Simulation summary

We ran DFT-PBEsol on Sr2PbGe2 [Cmmm] and found that its density of states within about 0.2 eV of the Fermi level is 0.406 states/eV per atom.

When tin substituting for indium (site 4 of 8) in trigonal In4P3As [No. 156] (1 in 24) is calculated with DFT-r2SCAN, the computed widest gap near the Fermi level is 0.522 eV and the computed gap between filled and empty levels is 0.000 eV.